IrPbNaH$_{6}$ (P3m1, trigonal) by LDA -> formation energy -0.30 eV per atom
MoHf$_{2}$ (I4/mmm, tetragonal) by r²SCAN+SOC -> formation energy 0.00 eV per atom
Ni$_{2}$NbSi$_{2}$ (I4/mmm, tetragonal) by RPA@r²SCAN -> formation energy -0.50 eV per atom
Pt$_{3}$Mg$_{2}$Ca (P4/mmm, tetragonal) by RPA@r²SCAN -> formation energy -0.81 eV per atom